baddeleyite-type hafnium oxide, complex of a substitutional Sc impurity at the Hf site and a substitutional Zr impurity at the Hf site, charge 0, spin 1/2, about C1 symmetry, nucleus: Sc with 7 O at 2.06 to 2.33 Å, part of the defect, 2.19 Å from the atom with the most spin
functional: r2SCAN on HSE06 geometries
net spin on the atom (in its Voronoi cell): -0.011 electrons

4H-SiC in P63mc, interstitial Rh, 4H polytype, charge +2, spin 1/2, about Cs symmetry, nucleus: Si with 4 C at 1.86 to 1.88 Å, 4.05 Å from the atom with the most spin
functional: PBEsol on HSE06 geometries
net spin on the atom (in its Voronoi cell): 0.036 electrons

ordered Hf0.5Zr0.5O2 in Pc, complex of a substitutional Al impurity at the Hf site and a substitutional W impurity at the Hf site, polar orthorhombic phase, Hf and Zr in alternate (001) planes, charge -1, spin 1, about C1 symmetry, nucleus: W with 7 O at 1.98 to 2.31 Å, part of the defect and with the most spin
functional: PBEsol on HSE06 geometries
net spin on the atom (in its Voronoi cell): 1.367 electrons